chalcopyrite copper gallium selenide (I-42d) was studied in DFT-PBE, where its unit cell dimension a equals 5.688 angstrom and its c lattice constant equals 11.29 angstrom. In the lab, it shows a = 5.614, c = 11.022 Å (chalcopyrite, X-ray diffraction).